Simulation summary

Calculations on the (221) Fe2MnSn surface in P4/mmm with DFT (r2SCAN) yield a surface formation energy of 1.4 J m⁻².
Calculations on the (103) SrFe2As2 surface in I4/mmm with DFT (r2SCAN) yield a vacuum work function of 3.8 eV.
Calculations on Mg2As2O7 in P21/c with an optimally tuned hybrid (PBE-based, with a spin-orbit correction) yield a calculated optimally tuned hybrid-functional separation between the lowest direct gap and the fundamental gap of 0.03 eV.
Calculations on Mg11Mn6Fe6O32 in R32 with r2SCAN+U yield a rigidity modulus of 71 GPa and a Young's modulus of elasticity of 187 GPa.
With DFT (r2SCAN), we obtain for the (112) ScTiCo2Si2 surface in Pmn21 a surface formation energy of 2.1 J m⁻².
Calculations on a Li_Mg center in CsLaMgTe2S in Cmc21 with the study of a defect (r2SCAN, along one configuration coordinate) yield a room-temperature spectral width of the acceptor emission of 0.44 eV and a Huang-Rhys factor of the defect of 40.1.
With DFT (r2SCAN), we obtain for Hf2AlSi3 in Amm2 a V/N of 16 Å3/atom.
Calculations on TlO(NO3) in Aem2 with rev-vdW-DF2 yield a V/N of 14 Å3/atom.
Calculations on La3Sb2N in Pnma with r2SCAN+rVV10 yield a magnetic moment per atom of 0.0 μB per atom.
Calculations on TaNiPd in P4/nmm with OFR2 yield a heat of formation of -0.4 eV atom⁻¹.
With r2SCAN+D3, we obtain for OsCl3 in P63/mcm (remark: the magnetic order is undecided) a maximum local magnetic moment of 0.11 μ_B, a saturation magnetisation μ_0M_s of 0.03 T, an absolute spin polarisation at the Fermi level of 37 % and an energy of the lowest non-ferromagnetic order relative to the ferromagnetic state of 2 meV per magnetic atom.
With DFT (r2SCAN), we obtain for VW4 in I4/m a rigidity modulus of 134 GPa and a Young's modulus of elasticity of 350 GPa.
With DFT (LDA), we obtain for ZrZn3Al2 in P4/mmm a rigidity modulus of 65 GPa and a Young's modulus of elasticity of 163 GPa.
Calculations on the (0001) CuInZrSe2S surface in P-3m1 with r2SCAN+rVV10 yield a surface formation energy of 0.2 J m⁻².
With DFT (r2SCAN), we obtain for CoAu7As16 in P1 an incompressibility of 65 GPa.
Calculations on AgZn6AlTe2S6 in Cm with the study of doping limits (r2SCAN, against HSE06's band edges) yield an n-type pinning energy below the CBM of 1.08 eV, a p-type doping limit above the VBM of 0.74 eV and a lower of the n-type and p-type doping limits of 0.74 eV.
With DFT (r2SCAN), we obtain for the (2-1-14) KBiTeO6 surface in P312 a surface formation energy of 0.6 J m⁻².
Calculations on the (100) CoGa2N3 surface in P-4m2 with DFT (r2SCAN) yield a surface formation energy of 1.8 J m⁻².
With DFT (r2SCAN), we obtain for HgSc2HfS6 in I41/amd a heat of formation of -1.7 eV atom⁻¹.
With DFT (r2SCAN), we obtain for Lu6Zr13N20 in I4/m a heat of formation of -2.0 eV atom⁻¹.
With HSEsol, we obtain for Ag12PbMg5Ge6Se24 in C2 a calculated fundamental gap including spin–orbit effects of 1.14 eV, a D_calc of 5.36 g/cm^3 and an energy relative to the most stable decomposition products of 21 meV atom⁻¹.
Calculations on Al7Te8I5 in P1 with r2SCAN+rVV10 yield an incompressibility of 21 GPa.
With hybrid DFT (HSE06), we obtain for Na23AgSi12O36 in P1 a heat of formation of -2.4 eV atom⁻¹.
With DFT (r2SCAN), we obtain for CsRb3MgF6 in R-3c a rigidity modulus of 10 GPa and a Young's modulus of elasticity of 26 GPa.